First-principles data

Within r²SCAN, HgV₂P₄O₁₄ (space group P1̄) (-3% biaxial strain in the (010) plane) is found to have a longest V–X distance (X = first-shell neighbor) of 2.049 Å.

Within PBE, VWO5 (space group Pmm2) (+1.5% biaxial strain in the (001) plane) is found to have a longest V–X distance (X = first-shell neighbor) of 1.784 Å and an ε_zz (z normal to the (001) plane) of -0.369 %.

Within r²SCAN, TaNbV₂O₁₀ (space group Pm) is found to have a longest V–X distance (X = first-shell neighbor) of 2.065 Å.

Within PBEsol, Ta₂TiVC₄ (space group C2/m) (-1% uniaxial strain along [010]) is found to have a longest V–X distance (X = first-shell neighbor) of 2.135 Å and an average lateral strain of 0.238 %.

Within PBE, beta-Zn2V2O7 (space group C2/m) (at 3 GPa) is found to have a longest V–X distance (X = first-shell neighbor) of 1.760 Å and a volume change of -5.888 %.

TiV₂NbO₈ (space group Cmmm) (-1% biaxial strain in the (001) plane) was studied in PBEsol, where its longest V–X distance (X = first-shell neighbor) equals 1.975 Å and its ε_zz (z normal to the (001) plane) equals 0.746 %.

β-Mn2V2O7 (space group C2/m) (-2.4% uniaxial strain along [010]) was studied in PBE, where its longest V–X distance (X = first-shell neighbor) equals 1.803 Å and its average lateral strain equals 0.821 %.

Within PBE, Ti₂NbVO₈ (space group C2/m) (at 3 GPa) is found to have a longest V–X distance (X = first-shell neighbor) of 1.997 Å and a volume change of -1.395 %.